First-principles data

V₃S₄ (P6₃/m, #176), Cl-on-S substitution (Cl_S) (4-fold site), 6.25% Cl-doped by DFT (r2SCAN) => cell length a 9.149 Å, c 3.222 Å, mean dopant-site bond length (CN = 4) 2.496 Å, atomic volume change ΔΩ/Ω0 0.573 %
GaCdAgTe₃ (Cm, #8), Pb-on-Ag substitution (Pb_Ag), 1 out of 6 by DFT (r2SCAN) => cell length a 15.01 Å, b lattice parameter 4.554 Å, c 6.466 Å, mean dopant-site bond length (CN = 4) 3.109 Å, atomic volume change ΔΩ/Ω0 2.912 %
Cu2SnTe3 (Imm2), Hg substituting for Cu, 1 in 10 by SevenNet-l3i5 (machine-learned potential) => substitutional energy -0.03 eV
tetragonal BiOCl (P4/nmm), neutral O vacancy, 24-atom cell by r2SCAN+D3(BJ) => average outward breathing displacement of the defect's nearest neighbours -0.025 Å, largest atomic shift in the host crystal 0.292 Å
Sr2IrGaO6 (C2/m), neutral Sr vacancy, 30-atom cell, from the pure elements by DFT (r2SCAN) (remark: doubtful: two programs disagree under PBEsol) => energy of formation 7.28 eV
AlTi₂RhCu₂ (I4/mmm, #139) by MACE-MPA-0 (machine-learned potential) => volume 14.2 Å3/atom
Sn₄S₃Se₂Te₃ (P3m1, #156) by vdW-DF => DOS within ~0.4 eV of EF 0.267 states/eV per atom
V₅TaC₄, (100) slab, thickness ≈ 12 Å, indices referred to the ordered cell, Nb substituted for the outermost V by HISS+SOC => calculated E_gap 0.00 eV
Sr4Al3Ga3 (Amm2) by PET-OMAD-S (machine-learned potential) => volume 28.0 Å3/atom
ordered GaP₀.₅Sb₀.₅ (Cm, #8), (010) surface, film 6.1 angstroms in thickness by hybrid DFT (HSE06) => calculated minimum direct energy gap 0.996 eV
CaTi2O4-type Al₂MgO₄, Zr-on-Mg substitution (Zr_Mg), 1 out of 6 by DD-PBE0 => calculated widest DOS gap near the Fermi level EF 6.157 eV, calculated energy separation between the highest filled and lowest empty states 1.949 eV, total spin magnetic moment of the cell 0.000 μB, largest local magnetic moment (spin contribution) 0.039 μB
MoWGeSi₃ (Cmcm, #63), (010) surface, film 11.9 angstroms in thickness by DFT (r2SCAN) => calculated E_gap 0.00 eV